Simulation summary

Crystal	Symmetry	Theory	Formation energy per atom [eV atom⁻¹]
MnRaF5	P212121, No. 19	r2SCAN+U	-3.43
VNaCsSe3	Cmcm, No. 63	r2SCAN+rVV10	-1.18
Zr3NbSe8	R-3m	r2SCAN+rVV10	-1.38
C4H9FeN2O2S	C2/m	r2SCAN+rVV10	-0.21
Sn4GaIn4	P2/m, No. 10	DFT (r2SCAN)	0.08
UAg3I2Cl6	C2/m, No. 12	r2SCAN+U	-1.12
Chevrel phase Mo6HoS8	-	DFT (r2SCAN)	-1.06
Al2Zn3	R-3m, No. 166	DFT (r2SCAN)	0.03
BiZr3Te	P21/m, No. 11	r2SCAN+rVV10	-0.68
Zn2SrRb2S4	C2/m, No. 12	r2SCAN+rVV10	-1.46
Zn3Ag2Sr2	C2/m, No. 12	DFT (r2SCAN)	-0.23
Sr2Pd2Pt2P3	I-4m2	DFT (r2SCAN)	-1.04
MnBi6Te10	R-3m, No. 166	r2SCAN+rVV10	-0.30
Zn3Au2Ba2	C2/m, No. 12	DFT (r2SCAN)	-0.45
As2Te	P-3m1, No. 164	r2SCAN+rVV10	0.05
CrSbO4	I-4m2, No. 119	r2SCAN+U	-1.89